| formula | space group | theory | calculated band gap [eV] |
|---|---|---|---|
| NaO5PaTi | C2/c | r²SCAN | 3.83 |
| AgCa3In3Sn2 | P-62m | r²SCAN | 0.00 |